DFT results

Task: estimate the r2SCAN meta-GGA result for Nb6P2N (#12).
Answer: Nb 4d PDOS per atom integrated over occupied states 4.1, Nb 4d-band center vs. E_F (occupied states) -2.79 eV, P 3p PDOS per atom integrated over occupied states 3.5, P 3p-band center vs. E_F (occupied states) -5.09 eV, N 2p PDOS per atom integrated over occupied states 4.0 and N 2p-band center vs. E_F (occupied states) -6.21 eV

Q: What does r²SCAN+rVV10 give for CsYP2S7 (#14)?
A: The Cs 5p PDOS per atom integrated over occupied states is 6.0, the DOS-weighted average of E − E_VBM over occupied Cs 5p states is -7.28 eV, the Y 4d PDOS per atom integrated over occupied states is 1.7, the P 3p PDOS per atom integrated over occupied states is 2.8, the S 3p PDOS per atom integrated over occupied states is 4.6 and the DOS-weighted average of E − E_VBM over occupied S 3p states is -2.15 eV.

Q: What does r2SCAN meta-GGA give for Ce3Ni2Sn7 (#65)?
A: The Ce 5d PDOS per atom integrated over occupied states is 2.3, the Ce 5d-band center vs. E_F (occupied states) is -2.47 eV, the Ce 4f PDOS per atom integrated over occupied states is 1.2, the Ce 4f-band center vs. E_F (occupied states) is -0.52 eV, the Ni 3d PDOS per atom integrated over occupied states is 8.9 and the Ni 3d-band center vs. E_F (occupied states) is -2.16 eV.

Task: estimate the r²SCAN+U+rVV10 result for Rb3CuCd2Cl9 (#12).
Answer: Rb 4p PDOS per atom integrated over occupied states 6.0, DOS-weighted average of E − E_VBM over occupied Rb 4p states -8.88 eV, Cu 3d PDOS per atom integrated over occupied states 9.3, DOS-weighted average of E − E_VBM over occupied Cu 3d states -3.44 eV, Cd 4d PDOS per atom integrated over occupied states 10 and DOS-weighted average of E − E_VBM over occupied Cd 4d states -7.06 eV

Task: estimate the r²SCAN+U result for CsMo2O2(PO4)(P2O7) (#13).
Answer: Cs 5p PDOS per atom integrated over occupied states 6.0, DOS-weighted average of E − E_VBM over occupied Cs 5p states -7.01 eV, Mo 4d PDOS per atom integrated over occupied states 3.5, DOS-weighted average of E − E_VBM over occupied Mo 4d states -4.56 eV, P 3p PDOS per atom integrated over occupied states 1.1 and DOS-weighted average of E − E_VBM over occupied P 3p states -6.31 eV

Q: What does r²SCAN+rVV10 give for TlIBr2 (R-3m)?
A: The Tl 6s PDOS per atom integrated over occupied states is 2.0, the DOS-weighted average of E − E_VBM over occupied Tl 6s states is -3.76 eV, the Tl 6p PDOS per atom integrated over occupied states is 0.8, the I 5p PDOS per atom integrated over occupied states is 4.9, the DOS-weighted average of E − E_VBM over occupied I 5p states is -1.25 eV and the Br 4p PDOS per atom integrated over occupied states is 5.3.

Task: estimate the r2SCAN meta-GGA result for Sc3Si2 (P4/mbm).
Answer: Sc 3d PDOS per atom integrated over occupied states 1.9, Sc 3d-band center vs. E_F (occupied states) -1.60 eV, Si 3p PDOS per atom integrated over occupied states 3.3 and Si 3p-band center vs. E_F (occupied states) -2.73 eV

Q: What does r2SCAN meta-GGA give for LaIn(PO4)2 (#147)?
A: The La 5d PDOS per atom integrated over occupied states is 1.0, the DOS-weighted average of E − E_VBM over occupied La 5d states is -2.58 eV, the La 4f PDOS per atom integrated over occupied states is 0.2, the DOS-weighted average of E − E_VBM over occupied La 4f states is -1.51 eV, the In 5s PDOS per atom integrated over occupied states is 0.5 and the DOS-weighted average of E − E_VBM over occupied In 5s states is -6.38 eV.

Q: What does r²SCAN+rVV10 give for Ag2BiAsTe4 (#10)?
A: The Ag 4d PDOS per atom integrated over occupied states is 9.9, the Ag 4d-band center vs. E_F (occupied states) is -4.31 eV, the Bi 6s PDOS per atom integrated over occupied states is 2.0, the Bi 6s-band center vs. E_F (occupied states) is -10.96 eV, the Bi 6p PDOS per atom integrated over occupied states is 2.6 and the Bi 6p-band center vs. E_F (occupied states) is -3.97 eV.

Task: estimate the r2SCAN meta-GGA result for SrInSi (#194).
Answer: In 5s PDOS per atom integrated over occupied states 1.2, In 5s-band center vs. E_F (occupied states) -6.39 eV, In 5p PDOS per atom integrated over occupied states 2.4, In 5p-band center vs. E_F (occupied states) -3.07 eV, Si 3p PDOS per atom integrated over occupied states 3.4 and Si 3p-band center vs. E_F (occupied states) -2.64 eV

Q: What does r2SCAN meta-GGA give for GeSi (#51)?
A: The Ge 4s PDOS per atom integrated over occupied states is 1.3, the DOS-weighted average of E − E_VBM over occupied Ge 4s states is -9.37 eV, the Ge 4p PDOS per atom integrated over occupied states is 2.8, the DOS-weighted average of E − E_VBM over occupied Ge 4p states is -3.71 eV, the Si 3p PDOS per atom integrated over occupied states is 2.7 and the DOS-weighted average of E − E_VBM over occupied Si 3p states is -3.91 eV.

Q: What does r2SCAN meta-GGA give for Tb4FeGa6Ge6 (Im-3m)?
A: The Tb 5d PDOS per atom integrated over occupied states is 2.4, the Tb 5d-band center vs. E_F (occupied states) is -3.28 eV, the Fe 3d PDOS per atom integrated over occupied states is 6.8, the Fe 3d-band center vs. E_F (occupied states) is -2.59 eV, the Ga 4s PDOS per atom integrated over occupied states is 1.1 and the Ga 4s-band center vs. E_F (occupied states) is -6.21 eV.

Q: What does r2SCAN meta-GGA give for NiCuSn2 (#164)?
A: The Ni 3d PDOS per atom integrated over occupied states is 8.9, the Ni 3d-band center vs. E_F (occupied states) is -1.98 eV, the Cu 3d PDOS per atom integrated over occupied states is 9.7, the Cu 3d-band center vs. E_F (occupied states) is -3.50 eV, the Sn 5s PDOS per atom integrated over occupied states is 1.5 and the Sn 5s-band center vs. E_F (occupied states) is -7.37 eV.

Task: estimate the r²SCAN+rVV10 result for Sr5Bi3 (#193).
Answer: Bi 6s PDOS per atom integrated over occupied states 1.8, Bi 6s-band center vs. E_F (occupied states) -10.77 eV, Bi 6p PDOS per atom integrated over occupied states 4.9 and Bi 6p-band center vs. E_F (occupied states) -2.23 eV

Q: What does r2SCAN meta-GGA give for Zr6ZnIn5 (Cmmm)?
A: The Zr 4d PDOS per atom integrated over occupied states is 3.2, the Zr 4d-band center vs. E_F (occupied states) is -1.53 eV, the Zn 3d PDOS per atom integrated over occupied states is 9.9, the Zn 3d-band center vs. E_F (occupied states) is -7.10 eV, the In 5s PDOS per atom integrated over occupied states is 1.1 and the In 5s-band center vs. E_F (occupied states) is -6.14 eV.

Q: What does r²SCAN+U give for barium nickel tantalate (Ba3NiTa2O9) (#164)?
A: The Ba 5p PDOS per atom integrated over occupied states is 5.9, the DOS-weighted average of E − E_VBM over occupied Ba 5p states is -10.28 eV, the Ni 3d PDOS per atom integrated over occupied states is 8.2, the DOS-weighted average of E − E_VBM over occupied Ni 3d states is -2.40 eV, the Ta 5d PDOS per atom integrated over occupied states is 2.5 and the DOS-weighted average of E − E_VBM over occupied Ta 5d states is -3.34 eV.

Task: estimate the r²SCAN+rVV10 result for Cs4HgP2S8 (#2).
Answer: Cs 5p PDOS per atom integrated over occupied states 6.0, DOS-weighted average of E − E_VBM over occupied Cs 5p states -7.49 eV, Hg 5d PDOS per atom integrated over occupied states 9.9, DOS-weighted average of E − E_VBM over occupied Hg 5d states -6.82 eV, P 3p PDOS per atom integrated over occupied states 2.8 and S 3p PDOS per atom integrated over occupied states 4.8

Task: estimate the r²SCAN+rVV10 result for C16H8Br2N2 (Cc).
Answer: Br 4p PDOS per atom integrated over occupied states 4.9 and DOS-weighted average of E − E_VBM over occupied Br 4p states -2.85 eV

Q: What does r2SCAN meta-GGA give for V2GaC (R3m)?
A: The V 3d PDOS per atom integrated over occupied states is 3.9, the V 3d-band center vs. E_F (occupied states) is -2.63 eV, the Ga 4s PDOS per atom integrated over occupied states is 1.1, the Ga 4s-band center vs. E_F (occupied states) is -6.58 eV, the Ga 4p PDOS per atom integrated over occupied states is 2.3 and the Ga 4p-band center vs. E_F (occupied states) is -3.56 eV.

Q: What does r²SCAN+rVV10 give for RbLiMnTe2 (#119)?
A: The Rb 4p PDOS per atom integrated over occupied states is 6.0, the DOS-weighted average of E − E_VBM over occupied Rb 4p states is -11.28 eV, the Mn 3d PDOS per atom integrated over occupied states is 5.4, the DOS-weighted average of E − E_VBM over occupied Mn 3d states is -2.86 eV, the Te 5s PDOS per atom integrated over occupied states is 1.8 and the DOS-weighted average of E − E_VBM over occupied Te 5s states is -10.32 eV.

Q: What does r2SCAN meta-GGA give for Sr2Ni4ZnGe3 (P-4m2)?
A: The Ni 3d PDOS per atom integrated over occupied states is 9.0, the Ni 3d-band center vs. E_F (occupied states) is -1.82 eV, the Zn 3d PDOS per atom integrated over occupied states is 10, the Zn 3d-band center vs. E_F (occupied states) is -7.40 eV, the Ge 4s PDOS per atom integrated over occupied states is 1.6 and the Ge 4s-band center vs. E_F (occupied states) is -8.85 eV.

Q: What does r2SCAN meta-GGA give for Y4PSe3 (#139)?
A: The Y 4d PDOS per atom integrated over occupied states is 2.1, the P 3p PDOS per atom integrated over occupied states is 4.0, the P 3p-band center vs. E_F (occupied states) is -3.56 eV, the Se 4p PDOS per atom integrated over occupied states is 4.6 and the Se 4p-band center vs. E_F (occupied states) is -5.18 eV.

Q: What does r²SCAN+U give for MgGe4V2O12 (#1)?
A: The O 2p PDOS per atom integrated over occupied states is 5.1 and the DOS-weighted average of E − E_VBM over occupied O 2p states is -4.30 eV.

Q: What does r2SCAN meta-GGA give for SrAg6In2 (#123)?
A: The Ag 4d PDOS per atom integrated over occupied states is 9.9, the Ag 4d-band center vs. E_F (occupied states) is -4.80 eV, the In 5s PDOS per atom integrated over occupied states is 1.4, the In 5s-band center vs. E_F (occupied states) is -5.88 eV, the In 5p PDOS per atom integrated over occupied states is 2.8 and the In 5p-band center vs. E_F (occupied states) is -2.27 eV.